ruthenium(0001) on a lanthanum aluminate (101̄4) (rhombohedral perovskite type) substrate was studied in r2SCAN+rVV10, where its interfacial distance equals 1.89 Å.
Within r²SCAN, F interstitial at the abrupt Si(111)/SiO₂ interface (1.95 x 10^14 cm^-2) (remark: another sort of site lies lower; energies inside the insulator are largely the cost of charging the slab; an idealized interface; this method failed its lab check) is found to have an energy of an interstitial in bulk Si relative to the main interface site of 1.33 eV, an energy change on moving from the main interface site to an interstitial site in the interface of 0.00 eV, an interface O-site substitution energy relative to the main interface site of -0.66 eV, an interstitial site energy in the bulk-like region of SiO₂, referenced to the main interfacial site of 2.77 eV and a ΔE (substituting for O in bulk SiO₂, relative to the main interface site) of 0.68 eV.